First-principles data

1. cubic Laves phase YCo₂ [Fd3̄m]: r²SCAN Y 4d partial density of states at the Fermi level per eV per Y atom 0.31, Co 3d partial density of states at the Fermi level per eV per Co atom 1.28
2. Cu₅AgZn₆ [Cmmm]: r²SCAN Cu 3d partial density of states at the Fermi level per eV per Cu atom 0.065, Ag 4d partial density of states at the Fermi level per eV per Ag atom 0.035, Zn 3d partial density of states at the Fermi level per eV per Zn atom 0.006
3. TiNi₉Ge₂ [P4/mmm]: r²SCAN Ti 3d partial density of states at the Fermi level per eV per Ti atom 0.096, Ni 3d partial density of states at the Fermi level per eV per Ni atom 0.52, Ge 4s partial density of states at the Fermi level per eV per Ge atom 0.019, Ge 4p partial density of states at the Fermi level per eV per Ge atom 0.11
4. CrTeS₄ [P2/m]: r²SCAN+rVV10 Cr 3d partial density of states at the Fermi level per eV per Cr atom 0.097, Te 5s partial density of states at the Fermi level per eV per Te atom 0.046, Te 5p partial density of states at the Fermi level per eV per Te atom 0.006, S 3p partial density of states at the Fermi level per eV per S atom 0.071
5. BaMgGa [Pnma]: r²SCAN Ba 5d partial density of states at the Fermi level per eV per Ba atom 0.93, Ga 4s partial density of states at the Fermi level per eV per Ga atom 0.026, Ga 4p partial density of states at the Fermi level per eV per Ga atom 1.66
6. La2MgNi4Sb3 [P-4m2]: r²SCAN La 5d partial density of states at the Fermi level per eV per La atom 0.78, La 4f partial density of states at the Fermi level per eV per La atom 0.097, Ni 3d partial density of states at the Fermi level per eV per Ni atom 0.50, Sb 5s partial density of states at the Fermi level per eV per Sb atom 0.022, Sb 5p partial density of states at the Fermi level per eV per Sb atom 0.28
7. Sc₃AlC₄ [Immm]: r²SCAN Sc 3d partial density of states at the Fermi level per eV per Sc atom 0.25, Al 3p partial density of states at the Fermi level per eV per Al atom 0.030, C 2p partial density of states at the Fermi level per eV per C atom 0.21
8. Sr2PdAuAl4 [Amm2]: r²SCAN Sr 4d partial density of states at the Fermi level per eV per Sr atom 0.50, Pd 4d partial density of states at the Fermi level per eV per Pd atom 0.14, Au 5d partial density of states at the Fermi level per eV per Au atom 0.073, Al 3p partial density of states at the Fermi level per eV per Al atom 0.41
9. Sr₂Ca₃Sb₃ [P6₃/mcm]: r²SCAN+rVV10 Sr 4d partial density of states at the Fermi level per eV per Sr atom 0.066, Ca 3d partial density of states at the Fermi level per eV per Ca atom 0.15, Sb 5s partial density of states at the Fermi level per eV per Sb atom 0.006, Sb 5p partial density of states at the Fermi level per eV per Sb atom 0.022
10. TaMo₃Ga₂C₂ [P3m1]: r²SCAN Ta 5d partial density of states at the Fermi level per eV per Ta atom 0.73, Mo 4d partial density of states at the Fermi level per eV per Mo atom 0.89, Ga 4s partial density of states at the Fermi level per eV per Ga atom 0.072, Ga 4p partial density of states at the Fermi level per eV per Ga atom 0.19, C 2p partial density of states at the Fermi level per eV per C atom 0.12
11. Y₄Sn₂N [I4/mmm]: r²SCAN Y 4d partial density of states at the Fermi level per eV per Y atom 1.17, Sn 5s partial density of states at the Fermi level per eV per Sn atom 0.008, Sn 5p partial density of states at the Fermi level per eV per Sn atom 0.14, N 2p partial density of states at the Fermi level per eV per N atom 0.074
12. Y₄Ru₃Pd [P4/mmm]: r²SCAN Y 4d partial density of states at the Fermi level per eV per Y atom 0.39, Ru 4d partial density of states at the Fermi level per eV per Ru atom 0.40, Pd 4d partial density of states at the Fermi level per eV per Pd atom 0.19